Simulation summary

the coincidence interface of Ru(0001) with bcc Ta(110), matched at 6:5 surface cells, rotated by 19.5°, Ta strained by 0.2% and -1.8% by RPBE (remark: not checked against measurements; an idealized interface) -> work of separation for cleavage within the Ru, with its interfacial layer left attached 4.03 J/m^2
coincidence interface of Ru(0001) with Si-terminated 3C-SiC(111), commensurate 4:3 interface supercell, rotated 30°, SiC strained 1.4%/1.4% by PBEsol (remark: not checked against measurements; an idealized interface; its electronic or magnetic state is unsure) -> work of separation for cleavage within the Ru, with its interfacial layer left attached 5.75 J/m^2